DFT results

ZrTi2AgN (P4/mmm); r²SCAN+D3(BJ)+SOC; DOS within ~0.4 eV of EF: 0.730 states/eV per atom
monoclinic Sc2In2AlN5 (C2/m); DFT (PBEsol); total (electronic + ionic) dielectric constant: 46.2
triclinic SnPbAuBr7 (P1); DFT (PBEsol); polycrystalline shear wave velocity: 1.171 km s⁻¹; elastic-constant Debye temperature TD: 123.4 K
monoclinic Cs2KH6N3 (Cm); DFT-LDA (remark: doubtful: it includes the strain energy of another functional's geometry); ΔHf: -0.50 eV/atom